Calculated properties

Formula, Space group, Theory, E_form [eV atom⁻¹]
CsSrBr3, Pnma, r2SCAN, -2.29